Crystal; Space group; Case; Method; Remark; Result
oxygen vacancy near the a-HfO2/a-InGa3Zn2O8 interface; -; distance to interface 2 = 1.7 Å, in a-InGa3Zn2O8, nearest neighbors 2 × Ga, 1 × In, 1 × Zn; HSE; "one site in one model; one charge is only metastable; the glass itself may hold the carrier; a nearby site is lower; a lower state of another sort isn't counted; includes a wider rearrangement of the stack; not converged with the cell's size; a lower structure may be missing; this method missed its lab check; includes rebonding"; ΔQ between the relaxed geometries of charge states +2 and 0 30.2 amu^½ Å
monoclinic HfO2; -; C at an interstitial site (C(i)), overall spin moment 1 μB when the defect charge is -1, 0 μB when it is -2, metastable arrangement when it is -1; r²SCAN; one charge is never the lowest (negative U); "mass-weighted atomic displacement between the relaxed -1 and -2 charge states 2.79 amu^½ Å; maximum ionic displacement between the -1 and -2 charge states 0.27 Å"
interstitial O atom in the vicinity of the a-HfO2/a-SiO2 interface; -; 1.8 Å into the amorphous HfO2 from interface 2, bonded to 4 Hf at charge +2, bonded to 2 Hf + 1 Si at charge -2; HSE; "one site in one model; includes a wider rearrangement of the stack; the defect moves or rebonds away from this site; not converged with the cell's size; this method missed its lab check; includes rebonding"; ΔQ between the relaxed geometries of charge states +2 and 0 12.7 amu^½ Å
beta-Ga2O3; -; O vacancy adjacent to H at an interstitial site (V(O)–H(i)), on O bonded to 3 Ga at 1.91 Å on average, magnetization 1 μB per cell at charge +2 and 0 μB per cell at charge +1, not the lowest-energy form at charge +1; HSE; "one charge is never the lowest (negative U); the pair isn't bound at some charges"; "mass-weighted atomic displacement between the relaxed +2 and +1 charge states 3.71 amu^½ Å; maximum ionic displacement between the +2 and +1 charge states 0.32 Å"
rutile (TiO2); -; Ag on the Ti site (AgTi), overall spin moment 0 μB when the defect charge is -1, 1 μB when it is -2, metastable arrangement when it is -2; r²SCAN; "the spin is unsure; depends on the cell's size"; "mass-weighted atomic displacement between the relaxed -1 and -2 charge states 2.08 amu^½ Å; maximum ionic displacement between the -1 and -2 charge states 0.19 Å"
beta-Si3N4; -; Rh at an interstitial site (Rh(i)), μ_tot(q = 0) = 1 μB, μ_tot(q = -1) = 0 μB; r²SCAN; -; "mass-weighted atomic displacement between the relaxed 0 and -1 charge states 4.78 amu^½ Å; maximum ionic displacement between the 0 and -1 charge states 0.44 Å"
monoclinic ZrO2; P21/c; Al on the Zr site (AlZr), μ_tot(q = +1) = 2 μB, μ_tot(q = 0) = 1 μB; DD-r2SCAN; the same atoms are lower as another defect; "mass-weighted atomic displacement between the relaxed +1 and 0 charge states 2.40 amu^½ Å; maximum ionic displacement between the +1 and 0 charge states 0.13 Å"
diamond cubic Si; Fd-3m; N-vacancy complex (NSi–VSi), μ_tot(q = +1) = 0 μB, μ_tot(q = 0) = 1 μB; r²SCAN; -; "mass-weighted atomic displacement between the relaxed +1 and 0 charge states 3.32 amu^½ Å; maximum ionic displacement between the +1 and 0 charge states 0.32 Å"
alpha-quartz SiO2; P3221; C on the O site (CO), μ_tot(q = -1) = 1 μB, μ_tot(q = -2) = 0 μB; HISS; -; "mass-weighted atomic displacement between the relaxed -1 and -2 charge states 8.73 amu^½ Å; maximum ionic displacement between the -1 and -2 charge states 1.33 Å"
InGaZnO4; P2/m; vacancy of O, with its cations ordered, on the O site with 3 In + 1 Zn neighbours at a mean 2.12 Å, net spin 1 μB at charge +1 and 0 μB at charge 0, in a metastable form at charge 0; DD-r2SCAN; one charge is never the lowest (negative U); "mass-weighted atomic displacement between the relaxed +1 and 0 charge states 5.92 amu^½ Å; maximum ionic displacement between the +1 and 0 charge states 0.61 Å"
wurtzite GaN; P63mc; As on the N site (AsN), μ_tot(q = +1) = 1 μB, μ_tot(q = 0) = 0 μB; HISS; -; "mass-weighted atomic displacement between the relaxed +1 and 0 charge states 1.49 amu^½ Å; maximum ionic displacement between the +1 and 0 charge states 0.10 Å"
wurtzite ZnO; P63mc; Mn on Zn's site, net spin 4 μB at charge +1 and 5 μB at charge 0; DD-r2SCAN; -; "mass-weighted atomic displacement between the relaxed +1 and 0 charge states 1.70 amu^½ Å; maximum ionic displacement between the +1 and 0 charge states 0.24 Å"
4H-SiC; P63mc; interstitial N, net spin 0 μB at charge +1 and 1 μB at charge 0; HISS; -; "mass-weighted atomic displacement between the relaxed +1 and 0 charge states 0.75 amu^½ Å; maximum ionic displacement between the +1 and 0 charge states 0.08 Å"
interstitial H near the interface of Si3N4 on Si(001); -; 8.5 Å into the Si from interface 1, bonded to 2 Si at charge +1, bonded to 1 Si at charge -1; HSE; "one site in one model; this method missed its lab check; includes rebonding"; ΔQ between the relaxed geometries of charge states +1 and -1 4.6 amu^½ Å
α-Al2O3; -; Cr on the Al site (CrAl), μ_tot(q = -1) = 4 μB, μ_tot(q = -2) = 5 μB; HISS; -; "mass-weighted atomic displacement between the relaxed -1 and -2 charge states 3.38 amu^½ Å; maximum ionic displacement between the -1 and -2 charge states 0.41 Å"
ordered Hf0.5Zr0.5O2; Pc; Ga on the Hf site (GaHf), μ_tot(q = -1) = 0 μB, μ_tot(q = -2) = 1 μB; r²SCAN; "one charge is never the lowest (negative U); one charge would lose its carrier to a band"; "mass-weighted atomic displacement between the relaxed -1 and -2 charge states 3.16 amu^½ Å; maximum ionic displacement between the -1 and -2 charge states 0.45 Å"